Simulation summary

Q: What does PBEsol give for cubic Cu(001) [Fm-3m] (8.9 Å film)?
A: The density of states within about 0.2 eV of the Fermi level is 0.283 states/eV per atom.

Q: What does PBEsol give for the (110) surface of Hf2Ni3Si4 [Cmce] (4.8 Å film)?
A: The density of states within about 0.2 eV of the Fermi level is 0.596 states/eV per atom.

Task: estimate the WC result for a (110)-oriented film of TaC (about 10 Å thick).
Answer: density of states within about 0.2 eV of the Fermi level 0.378 states/eV per atom

Q: What does r2SCAN give for the (001) surface of MnP-type NiSi [Pnma] (13.8 Å film)?
A: The density of states within about 0.2 eV of the Fermi level is 0.384 states/eV per atom.

Task: estimate the PBEsol result for B27 TiSi(100) (6.5 Å film) (remark: doubtful).
Answer: density of states within about 0.2 eV of the Fermi level 0.571 states/eV per atom

Q: What does r2SCAN+rVV10 give for tetragonal OsO2(100) [P42/mnm] (11.2 Å film)?
A: The density of states within about 0.2 eV of the Fermi level is 0.456 states/eV per atom.

Q: What does LDA give for monoclinic VCrH [Cm]?
A: The density of states within about 0.2 eV of the Fermi level is 0.634 states/eV per atom and the mean Fermi velocity is 2.744 10⁵ m/s.

Task: estimate the RPBE result for an isolated sheet of 3R-NbS2 (2 layers).
Answer: density of states within about 0.2 eV of the Fermi level 0.860 states/eV per atom

Q: What does PBE give for tetragonal KFe2As2(101) [I4/mmm] (7.2 Å film)?
A: The density of states within about 0.2 eV of the Fermi level is 0.723 states/eV per atom, the spin polarisation near the Fermi level is -47.11 % and the largest spin moment on one atom is 2.280 μB.

Q: What does revPBE give for trigonal PdNi2(11-20) [P-3m1] (6.6 Å film)?
A: The density of states within about 0.2 eV of the Fermi level is 1.771 states/eV per atom, the spin polarisation near the Fermi level is -74.78 % and the largest spin moment on one atom is 0.819 μB.

Task: estimate the PBEsol result for monoclinic TaW2Si6(100) [C2/m] (7.9 Å film).
Answer: density of states within about 0.2 eV of the Fermi level 0.563 states/eV per atom

Task: estimate the PBEsol result for rhombohedral ZrVN2(10-10) [R-3m] (4.5 Å film).
Answer: density of states within about 0.2 eV of the Fermi level 0.647 states/eV per atom